PET-OMat-S (machine-learned potential) run on O4TaW (P-421m, tetragonal) (remark: doubtful: it relaxed to a cell whose proportions differ from the given one's by over 8%) finished: bulk modulus = 205 GPa
PBEsol run on NbV2W (Fm-3m, cubic) finished: bulk modulus = 225 GPa
PET-MAD-S 1.6 (machine-learned potential) run on BaBi2CaGa2 (P2/m, monoclinic) finished: bulk modulus = 34 GPa
PBEsol run on Mg4N4V (P-43m, cubic) finished: bulk modulus = 133 GPa